MgCo₆Ge₆ (P6/mmm), -1% isotropic strain within the (101̄0) plane | DFT-PBE | near-Fermi-level density of states (DOS, window half-width ≈ 0.4 eV) 0.570 states/eV per atom | strain energy per atom 2.898 meV/atom | mean in-plane stress σ∥ (positive = tensile) -3.742 GPa
BaMnZn₂ (P4/mmm), NM calculation | LAK | near-Fermi-level density of states (DOS, window half-width ≈ 0.4 eV) 1.049 states/eV per atom
CoWP (Pnma) | DFT-PBE | near-Fermi-level density of states (DOS, window half-width ≈ 0.4 eV) 0.638 states/eV per atom
Nb₂S₃Se (P6̄m2) | optB88-vdW (remark: doubtful) | near-Fermi-level density of states (DOS, window half-width ≈ 0.4 eV) 0.708 states/eV per atom